compound, symmetry, case, method, remark, result
single Sb atom on free-standing monolayer 1H-WSe2 with a V_WSe6 vacancy complex (one W and its six Se neighbours missing), -, -, r2SCAN+rVV10, this method missed its lab check; the empty opening is metastable, "binding energy at the global-minimum site with respect to the free atom, positive if bound 6.38 eV; energy of the Sb atom at its global minimum site, bulk Sb as reference -3.59 eV; energy of the lowest-energy site referenced to the adatom on the pristine sheet -6.13 eV"
gas-phase dissociative ionization e⁻ + Ir(allyl)(CO)3 → Ir(allyl)(CO)2 + CO⁺ + 2 e⁻, -, -, ωB97M-V//ωB97X-D3(BJ), not checked against measurements, thermochemical threshold at 0 K 14.97 eV
gaseous FeCpH(CO)⁻, -, "doublet, anion of: carbonyl(cyclopentadienyl)hydridoiron", ωB97X-D3(BJ), -, energy of zero-point vibrations 2.660 eV
monoclinic HfO2, -, "defect pair of Zr replacing Hf and the O vacancy, charge 0, on the O site with 4 Hf at 2.14 to 2.25 Å, atom: Hf with 6 O at 2.05 to 2.21 Å, 2.1 Å from the defect", PBEsol ΔSCF on r2SCAN geometries, "such values missed their lab check, which had only other elements; the frozen core may make Hf's shifts 10 to 20% too large", ΔBE(Hf 4f) vs. defect-free bulk -0.43 eV
a single Mo adatom on Ru(0001) with Zn in a quarter of its top layer, -, -, RPBE, the same calculation in r2SCAN+rVV10 missed its lab check on metal adatoms; the added element's arrangement is assumed, ΔE_ads from the free atom (negative = exothermic) -4.972 eV
hafnon (HfSiO4), -, "oxygen divacancy, q = 0", r2SCAN, the vacancy's electrons may be shared out unevenly, "avg. Bader charge (4 O sites, 3.8 Å from defect center) -1.49 e; avg. Bader charge (2 O sites, 4.0 Å from defect center) -1.48 e; avg. Bader charge (2 Si sites, 4.7 Å from defect center) 3.18 e"
Mo_i in amorphous Zr2Al2O7, -, "q = 0, cell-to-cell mean", DD-PBE0 on r2SCAN geometries, not checked against measurements; a learned potential made the glass; an electronic state is unsure, diffusion barrier for 10 Å of travel starting at the global-minimum site 3.97 eV
bare Co(0001), -, "ordered monolayer of the alkyne C10H18 (R-C≡CH → RCC* + ½ H2, R = octyl), 3.81 molecules per nm², 1 per cell", rev-vdW-DF2, not checked against measurements, grafting energy per molecule from the vapour onto the ungrafted surface (favourable when negative) -2.64 eV; energy change per unit area on reaction of the gas with the uncoated surface (negative if energy is released) -10.1 eV/nm²; work function Φ of the uncoated substrate 5.22 eV
S on a Ni site at the Σ9 (221)[1-10] symmetric tilt grain boundary of CsCl-structured NiAl, -, 1 solute atom per 0.74 nm², PBEsol, not checked against measurements, "lowest segregation energy, referenced to a substitutional site in bulk NiAl (negative values favour segregation) -1.06 eV"
gaseous Ru(OH)4, -, name: tetrahydroxoruthenium, ωB97X-D3(BJ), -, Ru Hirshfeld charge 0.75 e; minimum q_Hirshfeld among the OH ligands -0.25 e; highest Hirshfeld charge on an OH ligand -0.16 e
Pca2_1 Hf0.5Zr0.5O2 (111) slab in vacuum (3 cation layers), -, "polar axis [001], Hf planes alternating with Zr planes, O → 2 F substitution at a coverage of 4 per 45 Å² on each surface", r2SCAN+rVV10, not checked against measurements; it may have no barrier to the lower form; only metastable, mean cation q_Bader (cation layer 1 from the +P face) 2.74 e; mean cation q_Bader (cation layer 2 from the +P face) 2.67 e; mean cation q_Bader (cation layer 3 from the +P face) 2.75 e
amorphous Al2O3 surface with an OH density of 7.2 nm⁻², -, "MoOCl4 adsorbed, supercell area of 1.11 nm²", r2SCAN+rVV10, includes a surface proton's move; one patch of a glass that a learned potential made; the slab has a lower form, shortest distance from the molecule's Mo to the surface's O 2.04 Å; shortest distance from the molecule's Cl to the surface's H 2.07 Å; shortest distance from the molecule's O to the surface's H 2.22 Å; maximum adsorption-induced Mo–Cl bond stretching in the molecule 12 %; total Bader charge of the adsorbed molecule -0.23 e
A15 Mo3Si, Pm-3n, r2SCAN-relaxed structure, r2SCAN, -, "specific Sharvin conductance, (001) plane 0.804 ×10¹⁵ S/m²; specific Sharvin conductance, (110) plane 0.766 ×10¹⁵ S/m²; specific Sharvin conductance, (111) plane 0.765 ×10¹⁵ S/m²"
"e + LaBr3 → Br + LaBr2+ + 2e (dissociative ionization, gas phase)", -, -, ωB97M-V//ωB97X-D3(BJ), not checked against measurements, thermochemical threshold at 0 K 10.58 eV
gas-phase dissociative electron attachment e⁻ + SiH(NHtBu) → Si(NHtBu) + H⁻, -, -, PBE0-D3(BJ)//ωB97X-D3(BJ), not checked against measurements, thermochemical threshold at 0 K 2.47 eV
Mo(321) with adsorbed CCHCHCHO, -, -, rev-vdW-DF2, -, minimum adsorbate–surface C–Mo distance 2.06 Å; minimum adsorbate–surface O–Mo distance 2.16 Å; longest C-C bond length in the adsorbate 1.46 Å; longest C–H bond in the adsorbed species 1.12 Å; C–O bond distance in the adsorbate 1.44 Å
Al(CH3)ClI* dissociation to AlClI* + CH3* on Al3Ti(110)-Al, -, -, rev-vdW-DF2, this method puts whole depositions too far uphill, "energy change of the surface reaction, each species adsorbed on its own 0.31 eV"
SiO2(101) surface (α-cristobalite) bearing 4.9 OH/nm² as single silanols, -, "reaction La-O-H* + HfCl4 → La-O-HfCl3* + HCl (next cycle's ligand exchange; following O-H* + LaCp3 → O-La(C5H5)2* + CpH and then O-La(C5H5)2* + H2O → O-La(C5H5)(OH)* + CpH and then O-La(C5H5)(OH)* + H2O → O-La(OH)2* + CpH; the grafted La is bonded to two O and two OH of the surface), surface supercell of 1.63 nm²", rev-vdW-DF2//r2SCAN+rVV10, not checked against measurements; other bonds change too; the reference surface relaxed to a lower form, "E(separated products) − E(separated reactants) -0.20 eV; reaction energy from separated reactants to adsorbed products, before desorption -0.53 eV; energy required to desorb the gaseous product 0.33 eV"
InAs, -, "Na replacing In, μ_i = μ_i(pure element) for every species", r2SCAN+rVV10 with HSE06 band edges, not checked against measurements, "formation energy ΔE_f with the Fermi level at the center of the bandgap 2.06 eV; energetically most favorable charge state, Fermi level halfway between VBM and CBM -1 e"
tetragonal (P42/nmc) HfO2 with Ba on 3.12% of the cation sites and compensating vacancies on 1.56% of the O sites, -, "clamped to the polar phase's (111) plane at +2% biaxial strain, in its own lowest orientation, one quasi-random Hf31BaO63 cell", r2SCAN+rVV10, "the tetragonal cell is distorted, and is tetragonal only on average", ρ 10.254 g/cm^3; ω_eff of the polar phonons 217 cm-1
gas-phase reaction MoCl5 + cyclo[NHSiH2NHSiH2] → Mo(cyclo[NSiH2NHSiH2])Cl4 + HCl, -, second reactant: a molecular model of a silazane ring of two Si; surface modeled: silicon nitride, transition-state theory with Eckart tunneling on PW6B95-D3(BJ)//ωB97X-D3(BJ), not checked against measurements; a structure keeps a stray imaginary mode, log10 of the high-pressure-limit rate constant (cm³ molecule⁻¹ s⁻¹) at 100 °C -14.7; log10 of the high-pressure-limit rate constant (cm³ molecule⁻¹ s⁻¹) at 200 °C -14.8; log10 of the high-pressure-limit rate constant (cm³ molecule⁻¹ s⁻¹) at 300 °C -14.9; log10 of the high-pressure-limit rate constant (cm³ molecule⁻¹ s⁻¹) at 400 °C -14.9
elementary step Ni(CH3N(CH3)CH2CHN(CH3)CH3)_ad → Ni_ad + CH3N(CH3)CH2CHN(CH3)CH3_ad on silicon-terminated NiSi2(111), -, -, rev-vdW-DF2, an earlier saddle may be higher, "r(Ni···N) of the scissile bond in the transition structure 3.14 Å; rigid-slab imaginary frequency at the first-order saddle point, given as a positive number 87 cm-1; net Bader charge of the adsorbate at the transition state -0.96 e; ZPVE correction to the forward barrier height -0.05 eV"
LuPdAl, P-62m, r2SCAN-relaxed structure, LAK + Boltzmann transport with a constant mean free path, not checked against measurements, "[ρ(B) − ρ(0)]/ρ(0) (orbital, B ⊥ J, mean of three axes, Bλ = 100 T nm) 2.5 %; [ρ(B) − ρ(0)]/ρ(0) (orbital, B ⊥ J, mean of three axes, Bλ = 1000 T nm) 58 %; three-axis-averaged longitudinal orbital magnetoresistance at Bλ = 100 T·nm 1.3 %; three-axis-averaged longitudinal orbital magnetoresistance at Bλ = 1000 T·nm 26 %"
the gas-phase reaction AlHF2 → AlF2 + H, -, -, rev-vdW-DF2//PBE0-D3(BJ), not checked against measurements, ΔH_rxn at 298 K 346.2 kJ/mol